Computed values

r2SCAN predicts that WPd2Ag in P4/mmm has a DOS within ~0.2 eV of E_F of 0.457 states/eV per atom and a mean Fermi speed of 5.739 10⁵ m/s.
AM05 predicts that LaMg₂Zn₃ in P6/mmm, #191 has a DOS within ~0.2 eV of E_F of 0.456 states/eV per atom.
LDA predicts that L12 zirconium trialuminide in Pm3̄m, #221 has a DOS within ~0.2 eV of E_F of 0.452 states/eV per atom and a mean Fermi speed of 7.170 10⁵ m/s.
LDA gives BaCuSn2 in R-3m a DOS within ~0.2 eV of E_F of 0.322 states/eV per atom and a mean Fermi speed of 6.827 10⁵ m/s.